With DFT (PBE), we obtain for hafnium titanium nitride (HfTi$_2$N$_3$) (P$\bar{3}$m1, No. 164) a density of states within about 0.4 eV of the Fermi energy of 0.360 states/eV per atom.
Calculations on the (100) surface of Ni3Fe (I4/mmm) (7.1 Å film) with EAM (force field) yield an E$_{surf}$ of 1.78 J m⁻².
Calculations on Ga2TeSe (R-3m) with DFT (PBEsol) yield a density of states within about 0.2 eV of the Fermi energy of 0.399 states/eV per atom and an average Fermi velocity of 9.646 10⁵ m/s.
Calculations on the (11-20) surface of PbSnSeTe (R3m) (8.8 Å film) with DFT (PBEsol) yield an E$_{surf}$ of 0.32 J m⁻².
With DFT (PBE), we obtain for SnGeO$_4$ (I4$_1$md, No. 109) a volume of 11.2 Å3/atom.
With DFT-LDA, we obtain for cobalt nickel silicide (Co$_2$NiSi$_6$) (Immm, No. 71) a density of states within about 0.2 eV of the Fermi energy of 0.250 states/eV per atom.
With DFT-LDA, we obtain for an As-for-Se substitution (site 4 of 5) in NbMo$_3$Se$_5$Te$_3$ (P3m1, No. 156) (20% As substitution) (remark: doubtful) a density of states within about 0.4 eV of the Fermi energy of 0.458 states/eV per atom.
Calculations on the (010) face of SnGeSb$_2$Te$_5$ (Cm, No. 8) (thickness t = 9.2 Å) with r2SCAN+rVV10 yield a computed band gap of 0.00 eV.
Calculations on a two-dimensional structure of BiSbTe$_3$ (P2$_1$/m, No. 11) (1L) with HSE06@PBE yield an E$_{vac}$ − E$_{VBM}$ of 5.25 eV.
Calculations on the (001) face of lanthanum manganese silicide (LaMnSi$_2$) (Cmcm, No. 63) (thickness t = 8.0 Å) with DFT (PBEsol) yield a density of states within about 0.2 eV of the Fermi energy of 0.626 states/eV per atom, a spin polarisation of the electronic states near the Fermi level of -13.78 % and a maximum local spin moment of 2.616 Bohr magnetons.
With HSE06@PBE, we obtain for AlBN$_2$ (Cm, No. 8) a computed minimum vertical band gap of 4.161 eV.
Calculations on an In-for-Pb substitution (site 6 of 6) in Pb$_6$SSe$_3$Te$_2$ (P3m1, No. 156) (substitution level 1/18) with MACE-MPA-0 (machine-learned potential) yield a substitution energy E$_{sub}$ of 0.42 eV.
With DFT (PBEsol), we obtain for silver aluminum gallium oxide (Ag$_4$Al$_3$GaO$_8$) (R$\bar{3}$m, No. 166) a G$_{Hill}$ of 59.93 GPa, an E$_{Hill}$ of 160.7 GPa, a c$_{11}$ of 287.6 GPa, a c$_{12}$ of 89.12 GPa, a c$_{13}$ of 77.05 GPa and a c$_{33}$ of 482.0 GPa.
Calculations on the (10$\bar{1}$0) face of intermetallic TiNbRu$_4$Al$_2$ (R$\bar{3}$m, No. 166) (thickness t = 6.2 Å) with DFT (r2SCAN) yield a work function φ of 4.20 eV.
Calculations on a two-dimensional structure of zinc tungsten oxide (C2/c, No. 15) (thickness of 2 layers) with rVV10 yield an E$_{vac}$ − E$_{VBM}$ of 7.67 eV.
With DFT (r2SCAN), we obtain for the (100) face of intermetallic NiCu$_2$ (Immm, No. 71) (thickness t = 6.2 Å) a computed band gap of 0.00 eV.